Computed values

post-reaction complex for the gas-phase ligand metathesis BHCl₂ + AlH₃ → BH₂Cl + AlH₂Cl, singlet state by ωB97X-D3(BJ) → B-H Mayer bond order (additional bond between the two reactants) 0.57, total Hirshfeld charge on the first reactant's atoms -0.23 e